With G0W0@ωB97X-D3(BJ)//ωB97X-D3(BJ), we obtain for gaseous Ni(CO)3(PF3) (name: tricarbonyl(trifluorophosphine)nickel) (remark: not checked against measurements) an electron binding energy of occupied level 1, numbered downward from the highest with degenerate levels taken together of 8.7 eV, an electron binding energy of occupied level 2, numbered downward from the highest with degenerate levels taken together of 8.8 eV, an electron binding energy of occupied level 3, numbered downward from the highest with degenerate levels taken together of 9.7 eV, an electron binding energy of occupied level 4, numbered downward from the highest with degenerate levels taken together of 13.1 eV, an electron binding energy of occupied level 5, numbered downward from the highest with degenerate levels taken together of 15.7 eV and an electron binding energy of occupied level 6, numbered downward from the highest with degenerate levels taken together of 16.4 eV.